Computed values

compound; symmetry; theory; DOS within ~0.4 eV of E_F [states/eV per atom]
BaMo₃Se₃; P6₃/m; DFT-LDA; 0.540